Within LDA, NbVW₂ (Cm) (remark: doubtful: it includes the strain energy of another functional's geometry) is found to have an energy relative to the P2/m ordering with 50% unlike pairs of -0.714 meV/atom.